DFT results

Compound, Space group, System, Method, Remark, Result
Mo2Ru3Ni, P3m1, -, LDA, -, volume per atom 13.4 Å^3/atom
trigonal Be3HgS3Se, No. 156, -, r2SCAN, without LO-TO splitting, maximum zone-center phonon frequency (no LO-TO splitting) 638 cm^-1
tetragonal K2CaTa2O7, No. 139, -, r2SCAN, -, effective mass of electrons 0.46 m_e
Al3ScO6, R-3, -, PBEsol, -, lowest zone-center optical phonon frequency (negative if imaginary) 67.66 cm^-1; mean high-frequency relative permittivity 3.805; long-wavelength index of refraction (isotropic average) 1.951; Δn (ne − no) -0.024
orthorhombic Nb, No. 70, +0.75% biaxial strain in the (010) plane, GFN1-xTB (tight binding), doubtful: it relaxed to a cell whose proportions differ from the given one's by over 8%; without LO-TO splitting, maximum zone-center phonon frequency (no LO-TO splitting) 134 cm^-1
orthorhombic WV2Si6, No. 21, -, PET-OMAD-S (machine-learned potential), -, formation enthalpy -0.54 eV/atom
NaHgBiF6, P3, -, PBEsol, -, Debye temperature ΘD from the average sound velocity 271.4 K
LiAl2S3I, Cm, -, optB88-vdW, -, effective mass of electrons 0.50 m_e
rhombohedral Y2In2GaN5, No. 166, -2.25% biaxial strain in the (10-10) plane, evGW0@r²SCAN, -, computed band gap Eg 2.14 eV
VMoF6, R-3, -, r2SCAN, -, volume per atom 13.1 Å^3/atom
tetragonal Ag2CdGeTe4, No. 82, -, GAM, -, formation enthalpy -0.17 eV/atom
rhombohedral NaLuTe2, No. 166, -, r2SCAN, -, mean high-frequency relative permittivity 6.540; long-wavelength index of refraction (isotropic average) 2.557
orthorhombic ordered In0.5Ga0.5As0.5Sb0.5, No. 25, -, r2SCAN, without LO-TO splitting, maximum zone-center phonon frequency (no LO-TO splitting) 238 cm^-1
SrMgAg2Ga2, P-3m1, -, MS0, -, formation enthalpy -0.38 eV/atom
rhombohedral MoCu4, No. 166, -, WC, doubtful: it includes the strain energy of another functional's geometry, formation enthalpy 0.18 eV/atom
BaZnOS, P63mc, -, DSH, -, computed minimum direct band gap 4.372 eV